Computed values

DFT-r2SCAN gives Al3NPSb (Cm, #8) (+1.5% strain applied along the [100] axis) a maximum first-shell P–neighbour separation r_max of 2.427 Å and a mean transverse normal strain of -0.473 %.